DFT results

formula	case	functional	remark	N transfer energy from the film into the electrode [eV]
a shorted capacitor of wurtzite AlN (0001) between MoSi2(110) electrodes	8 cation planes thick, tetragonal MoSi2 strained to fit the film, abrupt single-domain model, polarized from bottom to top, with one N moved from the film's outermost layer into the electrode at the bottom interface, one per 75 Å², neutral cell	RPBE on r2SCAN+rVV10 geometries	not checked against measurements; an electrode reconstructed	3.28